Simulation summary

compound; system; method; remark; mean anion shift relative to the cation sublattice [Å]; effective charge of an anion over its travel [e]
polar Pca2₁ Hf0.5Zr0.5O2 containing Y on 6.25% of cation sites together with compensating O-site vacancies on 1.56% of O sites; (001)-oriented film at -2% epitaxial strain, biaxial, one Hf15Zr15Y2O63 special quasirandom structure, uniform switching in which polar layers become spacers and vice versa; r²SCAN+rVV10; -; 0.559; -2.04
polar orthorhombic Hf0.5Zr0.5O2 (space group Pca2₁); (111)-oriented film at -3% epitaxial strain, biaxial, one Hf16Zr16O64 special quasirandom structure, uniform switching in which polar layers become spacers and vice versa; r²SCAN+rVV10; -; 0.608; -1.97
HfO2 (polar orthorhombic, No. 29) doped with Al on 3.12% of cation sites and F on 1.56% of anion sites; zero pressure, single Hf31AlO63F SQS realization, uniform (no nucleation or domain walls) switching through the tetragonal phase; r²SCAN+rVV10; the tetragonal structure is distorted; 0.548; -1.91
polar orthorhombic (Pca21) HfO2 with Al on 6.25% of the cation sites and compensating vacancies on 1.56% of the O sites; (111) film at -1% biaxial strain, one quasi-random Hf30Al2O63 cell, uniform polarization reversal with oxygen crossing the cation planes, through Pbcm; r²SCAN+rVV10; -; 0.727; -2.03
polar Pca2₁ Hf0.5Zr0.5O2 containing Be on 6.25% of cation sites together with compensating O-site vacancies on 3.12% of O sites; zero external stress, single Hf15Zr15Be2O62 SQS cell, concerted ferroelectric switching by O migration across the cation layers via Pbcm; r²SCAN+rVV10; -; 0.751; -1.97